Calculated properties

r2SCAN run on Al2Si2O7 [P21/c], (10-1) surface finished: ionization potential = 7.9 eV
r2SCAN run on TaIrGe [F-43m] finished: calculated least direct gap = 1.99 eV
r2SCAN run on CoRb₂Si₃O₉ [P6₃/m] finished: shear modulus = 59 GPa, Young's modulus = 147 GPa
the study of adsorption in BEEF-vdW (on RPBE's structures) run on Al₆Ru [Cmcm], (111) face, slab: large finished: spread of the adsorption energy of Cl over BEEF-vdW's ensemble = 0.19 eV, spread of the adsorption energy of OH over BEEF-vdW's ensemble = 0.29 eV, spread of the adsorption energy of Cl less that of OH over BEEF-vdW's ensemble = 0.13 eV
r2SCAN run on Zn₁₁Rb₈GeS₁₆ [C2] finished: shear modulus = 15 GPa, Young's modulus = 39 GPa
r²SCAN+rVV10 run on AlGaCuAgS₄ [P222₁], (120) face finished: surface energy = 0.7 J/m²
r2SCAN run on Ta₉O₂₅As [I4̄] finished: net moment = 0.0 μB per atom
r²SCAN+rVV10 run on Cd₃Cs₂S₄ [Ccce] finished: calculated band gap = 2.5 eV